First-principles data

compound & space group & theory & bulk modulus [GPa] \\
\hline
Zr2CuBi3 & P-4m2 & r²SCAN & 85 \\